First-principles data

crystal; system; theory; remark; result
a-InGaZnO4 (cooling rate 270 K/ps); "Ga atom (bonded to 5 O; 3.37 Å from the defect) at an O vacancy (charge 0; the missing O was bonded to 2 In and 1 Ga; nearest metals In at 1.7 Å, In at 2.1 Å, Ga at 2.4 Å, Ga at 3.1 Å and Ga at 3.4 Å)"; LAK on r²SCAN geometries; "such values missed their lab check; a learned potential made the glass; the structure isn't a minimum in HSE06"; ⁷¹Ga quadrupole coupling C_Q (eQV_zz/h) 12.4 MHz
a-InGaZnO (In:Ga:Zn = 1:3:6); Ga atom (bonded to 4 O at 1.84 to 1.87 Å), pristine, quenched model 4; DFT (r2SCAN); "such values missed their lab check; a learned potential made the glass"; "⁷¹Ga quadrupole coupling C_Q (eQV_zz/h) -8.7 MHz; η_Q 0.60"
a-InGaZnO (In:Ga:Zn = 1:2:1); "Ga atom (bonded to 4 O; 3.95 Å from the defect) at an O vacancy (charge 0; the missing O was bonded to 3 In; nearest metals In at 1.8 Å, In at 2.0 Å, In at 2.6 Å, Ga at 3.4 Å and Ga at 4.0 Å)"; DFT (r2SCAN); "such values missed their lab check; a learned potential made the glass; includes a lasting rearrangement of the glass"; "⁷¹Ga quadrupole coupling C_Q (eQV_zz/h) -9.6 MHz; η_Q 0.81"
a-InGaZnO (In:Ga:Zn = 1:1:2); Ga atom (bonded to 4 O at 1.83 to 1.89 Å) (the higher in coupling of 2 such), pristine, quenched model 4; DFT (r2SCAN); "such values missed their lab check; a learned potential made the glass"; "⁷¹Ga quadrupole coupling C_Q (eQV_zz/h) 13.5 MHz; η_Q 0.69"
a-InGaZnO (In:Ga:Zn = 3:2:1); "Ga atom (bonded to 4 O; to 5 O without the defect; 2.14 Å from the defect) at an O vacancy holding one H (charge +1; as H on metal; the missing O was bonded to 2 In and 2 Ga; nearest metals Ga at 2.1 Å, In at 2.2 Å, In at 2.2 Å, Ga at 2.4 Å and In at 3.5 Å)"; HSE06 on r²SCAN geometries; "such values missed their lab check; a learned potential made the glass"; ⁷¹Ga quadrupole coupling C_Q (eQV_zz/h) 9.8 MHz
amorphous Ga2O3 (a-Ga2O3); Ga atom (bonded to 4 O at 1.80 to 1.88 Å), pristine, quenched model 3; HSE06 on r²SCAN geometries; "such values missed their lab check; a learned potential made the glass"; ⁷¹Ga quadrupole coupling C_Q (eQV_zz/h) -19.7 MHz
amorphous Ga-Zn-O with Ga:Zn = 1:1; Ga atom (bonded to 4 O at 1.82 to 1.89 Å) (the highest in coupling of 3 such), pristine, quenched model 1; HSE06 on r²SCAN geometries; "such values missed their lab check; a learned potential made the glass"; ⁷¹Ga quadrupole coupling C_Q (eQV_zz/h) 12.8 MHz
a-InGaZnO (In:Ga:Zn = 2:1:3); "Ga atom (bonded to 4 O; 3.30 Å from the defect) at interstitial H (charge +1; as a hydroxyl; nearest metals Zn at 2.3 Å, In at 2.3 Å, Zn at 2.4 Å, Ga at 2.7 Å and Zn at 3.0 Å)"; DFT (r2SCAN); "such values missed their lab check; a learned potential made the glass"; "⁷¹Ga quadrupole coupling C_Q (eQV_zz/h) 16.7 MHz; η_Q 0.38"
a-InGaZnO (In:Ga:Zn = 1:1:4); "Ga atom (bonded to 5 O; 2.50 Å from the defect) at interstitial H (charge +1; as a hydroxyl; nearest metals Zn at 2.4 Å, Ga at 2.5 Å, Zn at 2.7 Å, Zn at 2.7 Å and Zn at 2.7 Å)"; DFT (r2SCAN); "such values missed their lab check; a learned potential made the glass; includes a lasting rearrangement of the glass"; "⁷¹Ga quadrupole coupling C_Q (eQV_zz/h) 14.9 MHz; η_Q 0.51"
amorphous Ga-Zn-O with Ga:Zn = 1:2; "Ga atom (bonded to 4 O; 3.40 Å from the defect) at interstitial H (charge +1; as a hydroxyl; nearest metals Zn at 2.3 Å, Zn at 2.4 Å, Ga at 2.5 Å, Zn at 2.5 Å and Zn at 2.6 Å)"; DFT (r2SCAN); "such values missed their lab check; a learned potential made the glass"; "⁷¹Ga quadrupole coupling C_Q (eQV_zz/h) 9.0 MHz; η_Q 0.81"
a-InGaZnO (In:Ga:Zn = 1:3:2); "Ga atom (bonded to 4 O; 3.58 Å from the defect) at interstitial H (charge -1; as H on metal; nearest metals In at 1.8 Å, Zn at 2.2 Å, Zn at 2.9 Å, Zn at 2.9 Å and Ga at 3.1 Å)"; DFT (r2SCAN); "such values missed their lab check; a learned potential made the glass; usually not the lowest form at this charge; includes a lasting rearrangement of the glass"; "⁷¹Ga quadrupole coupling C_Q (eQV_zz/h) 21.9 MHz; η_Q 0.19"
a-InGaZnO (In:Ga:Zn = 5:1:6); "Ga atom (bonded to 4 O; 2.62 Å from the defect) at interstitial H (charge +1; as a hydroxyl; nearest metals Zn at 2.4 Å, Zn at 2.5 Å, In at 2.5 Å, Zn at 2.5 Å and Ga at 2.6 Å)"; HSE06 on r²SCAN geometries; "such values missed their lab check; a learned potential made the glass"; ⁷¹Ga quadrupole coupling C_Q (eQV_zz/h) 16.8 MHz
amorphous In-Ga-O with In:Ga = 1:1; Ga atom (bonded to 4 O at 1.83 to 1.88 Å), pristine, quenched model 2; DFT (r2SCAN); "such values missed their lab check; a learned potential made the glass"; "⁷¹Ga quadrupole coupling C_Q (eQV_zz/h) 14.1 MHz; η_Q 0.39"
a-InGaZnO (In:Ga:Zn = 2:2:1); "Ga atom (bonded to 5 O; 2.42 Å from the defect) at interstitial H (charge +1; as a hydroxyl; nearest metals Ga at 2.4 Å, Zn at 2.5 Å, Ga at 2.5 Å, Ga at 2.8 Å and In at 2.9 Å)"; LAK on r²SCAN geometries; "such values missed their lab check; a learned potential made the glass; includes a lasting rearrangement of the glass"; ⁷¹Ga quadrupole coupling C_Q (eQV_zz/h) 16.9 MHz
amorphous In-Ga-O with In:Ga = 1:5; Ga atom (bonded to 4 O at 1.84 to 1.89 Å) (the lower in coupling of 2 such), pristine, quenched model 1; r²SCAN with semicore states; "such values missed their lab check; a learned potential made the glass"; ⁷¹Ga quadrupole coupling C_Q (eQV_zz/h) -3.9 MHz
a-InGaZnO (In:Ga:Zn = 1:4:1); "Ga atom (bonded to 5 O; 2.67 Å from the defect) at interstitial H (charge -1; as a hydroxyl; nearest metals Ga at 2.4 Å, Ga at 2.5 Å, In at 2.6 Å, Ga at 2.7 Å and In at 2.9 Å)"; HSE06 on r²SCAN geometries; "such values missed their lab check; a learned potential made the glass; metals trap two of the electrons, and in HSE06 such forms are almost never as stable as charge +1; includes a lasting rearrangement of the glass"; ⁷¹Ga quadrupole coupling C_Q (eQV_zz/h) 25.1 MHz
a-InGaZnO (In:Ga:Zn = 2:1:1); Ga atom (bonded to 4 O at 1.80 to 1.93 Å) (the higher in coupling of 2 such), pristine, quenched model 5; DFT (r2SCAN); "such values missed their lab check; a learned potential made the glass"; "⁷¹Ga quadrupole coupling C_Q (eQV_zz/h) 22.7 MHz; η_Q 0.61"
amorphous In-Ga oxide (In:Ga = 1:2); "Ga atom (bonded to 5 O; to 6 O without the defect; 2.47 Å from the defect) at an O vacancy (charge 0; the missing O was bonded to 2 In and 2 Ga; nearest metals Ga at 1.5 Å, In at 1.9 Å, In at 2.3 Å, Ga at 2.5 Å and Ga at 3.4 Å)"; LAK on r²SCAN geometries; "such values missed their lab check; a learned potential made the glass; the sign means little, as η is near 1"; ⁷¹Ga quadrupole coupling C_Q (eQV_zz/h) -19.8 MHz
a-InGaZnO (In:Ga:Zn = 3:1:1); "Ga atom (bonded to 5 O; 3.61 Å from the defect) at an O vacancy holding one H (charge +1; as H on metal; the missing O was bonded to 3 In; nearest metals In at 2.1 Å, In at 2.1 Å, In at 2.1 Å, Ga at 3.5 Å and In at 3.8 Å)"; HSE06 on r²SCAN geometries; "such values missed their lab check; a learned potential made the glass"; ⁷¹Ga quadrupole coupling C_Q (eQV_zz/h) -14.5 MHz
a-InGaZnO (In:Ga:Zn = 5:1:3); "Ga atom (bonded to 4 O; 2.73 Å from the defect) at interstitial H (charge -1; as a hydroxyl; nearest metals Zn at 2.4 Å, Zn at 2.4 Å, In at 2.7 Å, In at 2.7 Å and Ga at 2.7 Å)"; HSE06 on r²SCAN geometries; "such values missed their lab check; a learned potential made the glass; it may ionize in a larger cell; metals trap two of the electrons, and in HSE06 such forms are almost never as stable as charge +1; the sign means little, as η is near 1"; ⁷¹Ga quadrupole coupling C_Q (eQV_zz/h) 14.7 MHz
amorphous Ga-Zn-O with Ga:Zn = 5:1; "Ga atom (bonded to 4 O; to 5 O without the defect; 3.00 Å from the defect) at interstitial H (charge -1; as H on metal; nearest metals Ga at 1.6 Å, Ga at 2.5 Å, Ga at 2.8 Å, Ga at 3.0 Å and Ga at 3.3 Å)"; DFT (r2SCAN); "such values missed their lab check; a learned potential made the glass; usually not the lowest form at this charge"; "⁷¹Ga quadrupole coupling C_Q (eQV_zz/h) 17.9 MHz; η_Q 0.82"
amorphous Ga-Zn-O with Ga:Zn = 2:1; Ga atom (bonded to 4 O at 1.83 to 1.92 Å), pristine, quenched model 2; DFT (r2SCAN); "such values missed their lab check; a learned potential made the glass"; "⁷¹Ga quadrupole coupling C_Q (eQV_zz/h) 33.9 MHz; η_Q 0.50"
a-InGaZnO (In:Ga:Zn = 2:3:1); "Ga atom (bonded to 4 O; 3.31 Å from the defect) at interstitial H (charge -1; as H on metal; nearest metals Ga at 1.6 Å, In at 2.2 Å, Ga at 3.0 Å, Zn at 3.0 Å and Ga at 3.3 Å)"; DFT (r2SCAN); "such values missed their lab check; a learned potential made the glass; usually not the lowest form at this charge; includes a lasting rearrangement of the glass"; "⁷¹Ga quadrupole coupling C_Q (eQV_zz/h) 13.2 MHz; η_Q 0.31"